Q: What does r²SCAN shifted to the HSE06 gap give for K2PbF4 [Pbam]?
A: The na(589 nm) is 1.57, the refractive index for 589 nm light polarised parallel to the b-axis is 1.58 and the refractive index for 589 nm light polarised parallel to the c-axis is 1.59.